- SiO2 on Si3N4, O atom (bonded to 2 Si at 1.63 to 1.70 Å with an angle of 132°; 1.6 Å from the defect's centre; 0.7 Å into the amorphous Si3N4 from the interface) at a regular Si atom (as a self-trapping site) (charge -2; 1.0 Å into the amorphous Si3N4 from the interface) in a stack: r2SCAN ΔSCF on HSE06 geometries (remark: atoms' shifts narrowly missed their lab check; one small model of the interface; a lower structure may be missing; includes this model's interface dipole) core-level O 1s binding-energy shift (relative to the mean line inside the amorphous SiO2 without the defect) -2.45 eV
- amorphous InZnO_x (In/Zn = 1/2), O atom (neighbours Zn at 1.90 Å (which has 4 O), Zn at 1.98 Å (4 O), Zn at 2.22 Å (4 O), In at 2.32 Å (6 O)), defect-free quenched configuration #7: r2SCAN ΔSCF (remark: not checked against measurements; a learned potential made the glass) core-level O 1s binding-energy shift (relative to its element's mean in the defect-free film) 0.33 eV
- In-Ga-Zn oxide (amorphous, 3:2:1 metal atomic ratio), O atom (of a hydroxyl; neighbours Ga at 1.96 Å (which has 5 O), In at 2.21 Å (5 O), In at 2.46 Å (6 O); H at 0.974 Å; 0.97 Å from the defect) at an O vacancy holding two H (charge +2; as one H on metal and a hydroxyl; the missing O was bonded to 2 In and 2 Ga; nearest metals Ga at 1.7 Å, In at 2.3 Å, In at 2.4 Å, Ga at 2.6 Å and In at 3.5 Å): LAK ΔSCF on r2SCAN geometries (remark: a learned potential made the glass; without the cell's charged background, about 0.2 eV higher per unit of positive charge) core-level O 1s binding-energy shift (relative to its element's mean in the defect-free film) 1.66 eV
- Hf0.5Zr0.5O2/SiO2 gate stack on Si(001), O atom (bonded to 2 Si at 1.62 to 1.69 Å with an angle of 140°; 3.4 Å from the defect's centre; 1.0 Å into the amorphous SiO2 from the Si/SiO2 interface at the channel's upper face) at a Si dangling bond (backed by three Si) (charge -1; 0.2 Å into the Si from the Si/SiO2 interface at the channel's upper face) in a stack: HSE06 ΔSCF (remark: atoms' shifts narrowly missed their lab check; one small model of the interface) core-level O 1s binding-energy shift (relative to the same atom without the defect) -0.55 eV
- Mo(110)/m-HfO2(010)/Mo(110) stack with 5.6 extra O atoms per nm², added O atom (bonded to 1 Hf at 1.98 Å and 2 Mo at 2.00 to 2.06 Å; 1.5 Å outside the electrode's outer plane) at interstitial O (1.5 Å outside the electrode's outer plane) in a stack: r2SCAN ΔSCF (remark: atoms' shifts narrowly missed their lab check; one small model of the interface; the shift's zero is unsure by a few tenths of an eV) core-level O 1s binding-energy shift (relative to the mean line 3 to 5.5 Å from the metal in the monoclinic HfO2(010) without the defect) -0.91 eV
- bixbyite Sc2O3, scandium-site vacancy complexed with a fluorine dopant on an oxygen site, charge -2, on the Sc site with 6 O at 2.12 Å, atom: O with 3 Sc at 1.97 to 2.08 Å, 2.4 Å from the defect: HSE06 ΔSCF on r2SCAN geometries (remark: such values missed their lab check) core-level O 1s binding-energy shift (relative to the perfect crystal) -1.30 eV
- In-Ga-Zn oxide (amorphous, 2:1:3 metal atomic ratio), O atom (of a hydroxyl; neighbours Ga at 2.02 Å (which has 6 O), Zn at 2.08 Å (4 O); H at 0.987 Å; 0.99 Å from the defect) at interstitial H (charge +1; as a hydroxyl; nearest metals Zn at 2.3 Å, Ga at 2.5 Å, Ga at 2.6 Å, In at 2.6 Å and In at 2.9 Å): HSE06 ΔSCF on r2SCAN geometries (remark: a learned potential made the glass; without the cell's charged background, about 0.2 eV higher per unit of positive charge) core-level O 1s binding-energy shift (relative to its element's mean in the defect-free film) 1.19 eV
- bare (111)-oriented palladium surface, O atom (bonded to C; O-C 1.17 Å; one of 2 alike) of intact adsorbed Mo(CO)6, surface coverage 0.95 nm⁻²: PBEsol ΔSCF on r2SCAN+rVV10 geometries (remark: not checked against measurements; at best metastable, as a reacted form is lower) core-level O 1s binding-energy shift (relative to O bonded to C in gaseous hexacarbonylmolybdenum, after adding the adsorbate-free surface's work function) -3.04 eV
- hexagonal BN, oxygen dopant on a nitrogen site complexed with a carbon dopant on a boron site, at the measured lattice, charge 0, atom: O with 2 B at 1.39 Å, part of the defect: HSE06 ΔSCF on r2SCAN geometries (remark: such values missed their lab check) core-level O 1s binding-energy shift (relative to O on N's site at charge +1) -4.28 eV
- sapphire (Al2O3), hafnium dopant on an aluminum site complexed with a gallium dopant on an aluminum site, charge +1, atom: O with 2 Al at 1.87 to 1.88 Å, 1 Ga at 2.11 Å and 1 Hf at 2.11 Å, 2.1 Å from the defect: r2SCAN ΔSCF (remark: such values missed their lab check) core-level O 1s binding-energy shift (relative to the perfect crystal) 0.35 eV, initial-state part of the O 1s shift (relative to the perfect crystal) 0.73 eV, final-state (screening) part of the O 1s shift (relative to the perfect crystal) -0.38 eV
- all-amorphous HfO2-on-InGaZnO4 stack, O atom (bonded to 1 Sn at 2.07 Å and 3 In at 2.11 to 2.35 Å; bonded to the added Sn; 3.3 Å into the amorphous InGaZnO4 from the interface) at Sn on Ga's site (charge +1; 3.3 Å into the amorphous InGaZnO4 from the interface) in a stack: HSE06 ΔSCF (remark: atoms' shifts narrowly missed their lab check; one small model of the interface; includes a wider rearrangement of the stack) core-level O 1s binding-energy shift (relative to the same atom without the defect) 0.40 eV
- hydroxyl-covered hexagonal La2O3(0001) bearing 10.0 OH groups per square nanometer, surface O atom (bonded to 3 La, and to Mo of the adsorbate; 0.8 Å below the adsorbate-free surface's top heavy atom) beside intact adsorbed MoO2Cl2, surface coverage 0.83 nm⁻²: PBEsol ΔSCF on r2SCAN+rVV10 geometries (remark: its lab check passed, but had no case like this; one of several forms of this termination; the surface is metastable, as it has a lower form; partly dissociated, with a bond stretched by over 18%; the substrate's O line converged slowly; a bond of the surface opens; a little less sure, as it converged slowly) core-level O 1s binding-energy shift (relative to the substrate's own line) 1.66 eV
- tetragonal SnO, hydrogen interstitial defect complexed with an yttrium dopant on a tin site, charge 0, atom: O with 3 Sn at 2.20 to 2.25 Å and 1 Y at 2.22 Å, 2.2 Å from the defect: PBEsol ΔSCF on r2SCAN geometries (remark: such values missed their lab check) core-level O 1s binding-energy shift (relative to the perfect crystal) 0.04 eV
- In-Ga-Zn oxide (amorphous, 1:1:2 metal atomic ratio), O atom (neighbours Zn at 1.90 Å (which has 4 O), Zn at 2.02 Å (4 O), In at 2.11 Å (6 O), In at 2.20 Å (6 O)), defect-free quenched configuration #7: r2SCAN ΔSCF (remark: not checked against measurements; a learned potential made the glass) core-level O 1s binding-energy shift (relative to its element's mean in the defect-free film) -0.13 eV
- HfSiO4/Si(001) interface, O atom (bonded to 2 Hf at 1.92 to 1.93 Å with an angle of 135°; 1.2 Å from the defect's centre; 2.5 Å into the amorphous HfSiO4 from the interface) at an O vacancy (charge 0; 2.8 Å into the amorphous HfSiO4 from the interface) in a stack: r2SCAN ΔSCF on HSE06 geometries (remark: atoms' shifts narrowly missed their lab check; one small model of the interface; includes a wider rearrangement of the stack; atoms move off their sites) core-level O 1s binding-energy shift (relative to the mean line inside the amorphous HfSiO4 without the defect) -1.23 eV
- amorphous Al2O3 on amorphous SiO2, O atom (bonded to 2 Al at 1.71 to 1.72 Å with an angle of 167°; 3.3 Å from the defect's centre; 4.7 Å into the amorphous Al2O3 from the interface) at an O vacancy with added 2 H (charge +4; 2.0 Å into the amorphous Al2O3 from the interface) in a stack: HSE06 ΔSCF (remark: atoms' shifts narrowly missed their lab check; one small model of the interface; includes a wider rearrangement of the stack; an unsure alignment; atoms move off their sites; the passivant doesn't stay bonded at the defect) core-level O 1s binding-energy shift (relative to the same atom without the defect) 2.47 eV
- bare TiN(100), O atom (in C4H10AlO; bonded to C and Al, and to Ti of the surface) of the adsorbed product of the step AlMe2(OiPr) → AlMe(OiPr)* + Me*, coverage 0.86 per nm²: PBEsol ΔSCF on r2SCAN+rVV10 geometries (remark: not checked against measurements; the program warned about the relaxation's electronic state; the product may have lower forms; the hole is probably overscreened in this small cell) core-level O 1s binding-energy shift (relative to O bonded to C and Al in gaseous AlMe2(OiPr), after adding the adsorbate-free surface's work function) -1.54 eV
- all-amorphous HfO2-on-In2O3 stack, O atom (bonded to 3 In at 2.06 to 2.28 Å; 3.4 Å from the defect's centre; 5.4 Å into the amorphous In2O3 from the interface) at Al on In's site with added H (charge +1; 3.5 Å into the amorphous In2O3 from the interface) in a stack: HSE06 ΔSCF (remark: atoms' shifts narrowly missed their lab check; one small model of the interface; includes a wider rearrangement of the stack) core-level O 1s binding-energy shift (relative to the mean line inside the amorphous In2O3 without the defect) -0.15 eV
- In-Ga-Zn oxide (amorphous, 1:3:6 metal atomic ratio), O atom (neighbours Ga at 1.80 Å (which has 4 O), Zn at 1.91 Å (4 O), Zn at 1.92 Å (5 O); 3.78 Å from the defect) at an O vacancy (charge 0; the missing O was bonded to 2 Ga and 1 Zn; nearest metals Ga at 1.0 Å, Ga at 2.0 Å, Zn at 2.4 Å, Zn at 3.1 Å and Zn at 3.6 Å): LAK ΔSCF on r2SCAN geometries (remark: not checked against measurements; a learned potential made the glass) core-level O 1s binding-energy shift (relative to its element's mean in the defect-free film) -0.07 eV
- all-amorphous Al2O3-on-InGaZnO4 stack, added O atom (bonded to 2 Al at 1.75 to 1.85 Å and 1 In at 2.16 Å; 1.8 Å into the amorphous Al2O3 from the interface) at interstitial O (charge -2; 1.8 Å into the amorphous Al2O3 from the interface) in a stack: r2SCAN ΔSCF on HSE06 geometries (remark: atoms' shifts narrowly missed their lab check; one small model of the interface; includes a wider rearrangement of the stack; atoms move off their sites) core-level O 1s binding-energy shift (relative to the mean line inside the amorphous Al2O3 without the defect) -1.02 eV
- HfSiO4 [I41/amd], Si on Hf's site next to a vacancy of O, charge -2, atom: O with 2 Si at 1.63 to 1.89 Å and 1 Hf at 2.23 Å, 1.9 Å from the defect: HSE06 ΔSCF on r2SCAN geometries (remark: such values missed their lab check) core-level O 1s binding-energy shift (relative to the perfect crystal) -0.53 eV
- amorphous InGaZnO4 of low density (5.24 g/cm³), O atom (of those within 4 Å) whose 1s level changes most at an O vacancy (charge +2): HSE06 ΔSCF on r2SCAN geometries (remark: not checked against measurements; a learned potential made the glass; without the cell's charged background, about 0.2 eV higher per unit of positive charge; some sites aren't minima in HSE06; most sites include a lasting rearrangement of the glass) core-level O 1s binding-energy shift (relative to its element's mean in the defect-free film, mean over the 4 sites where it's bonded to 2 In and 1 Zn) -0.19 eV
- amorphous Ga-Zn oxide (Ga:Zn = 1:2), O atom (of a hydroxyl; neighbours Ga at 1.94 Å (which has 5 O), Ga at 2.03 Å (6 O), Zn at 2.10 Å (4 O); H at 0.973 Å; 0.97 Å from the defect) at interstitial H (charge +1; as a hydroxyl; nearest metals Ga at 2.5 Å, Zn at 2.6 Å, Zn at 2.7 Å, Ga at 2.8 Å and Zn at 3.0 Å): LAK ΔSCF on r2SCAN geometries (remark: a learned potential made the glass; includes a lasting rearrangement of the glass; without the cell's charged background, about 0.2 eV higher per unit of positive charge) core-level O 1s binding-energy shift (relative to its element's mean in the defect-free film) 1.82 eV
- TiN(001)/a-ZrO2/TiN(001) stack with 5.2 extra O atoms per nm², O atom (bonded to 1 Ti at 1.97 Å and 2 Zr at 2.09 to 2.10 Å; 0.4 Å from the defect's centre; 2.0 Å into the amorphous ZrO2 from the electrode's outer plane) at an O vacancy (2.0 Å into the amorphous ZrO2 from the electrode's outer plane) in a stack: LAK ΔSCF on r2SCAN geometries (remark: atoms' shifts narrowly missed their lab check; one small model of the interface; includes a wider rearrangement of the stack; atoms move off their sites; the defect has rebonded away from its first site; the shift's zero is unsure by a few tenths of an eV) core-level O 1s binding-energy shift (relative to the mean line 3 to 5.5 Å from the metal in the amorphous ZrO2 without the defect) 0.48 eV